TlSbSe$_2$ (P2$_1$/c), temperature: 300; r²SCAN+rVV10; lattice thermal conductivity in its best direction at 300 K by the Boltzmann equation in r2SCAN 0.59 W/(m K); mean lattice thermal conductivity with one isotope of each element at 300 K by the Boltzmann equation in r2SCAN 0.44 W/(m K); share of the heat-carrying phonons' scattering that is by four-phonon collisions at 300 K by the Boltzmann equation in r2SCAN 12.5 %; free path beyond which half of the heat is carried at 300 K by the Boltzmann equation in r2SCAN 10.7 nm; lattice thermal conductivity along a at 300 K by the Boltzmann equation in r2SCAN 0.32 W/(m K); lattice thermal conductivity along b at 300 K by the Boltzmann equation in r2SCAN 0.59 W/(m K)